crystal, symmetry, method, Debye temperature derived from elastic moduli [K]
ZrRu2Sb, P4/mmm, DFT (PBEsol), 358.9